Crystal & Space group & Functional & Largest atomic spin magnetic moment [μB] \\
\hline
CoC₄N₂H₄Br₂ & Cmmm & r2SCAN meta-GGA & 2.553 \\